CuAl [Pm-3m]; DFT (PBEsol); E_form: -0.16 eV atom⁻¹ [experimental value: CuAl (C2/m): formation enthalpy = -9.8 kcal/mol, or -0.212 eV/atom (298 K)]